Simulation summary

Q: What does rev-vdW-DF2 give for S adatom on a bare Ir(111) slab (coverage of 0.98 nm⁻²)?
A: The shortest bond length between an S atom of the adsorbate and an Ir atom of the surface is 2.31 Å.